- ZnF2 in Fm-3m, at 2.5 GPa: PBE+D3 (remark: doubtful: it includes the strain energy of another functional's geometry) ΔH relative to the rutile-type structure 107.0 meV per atom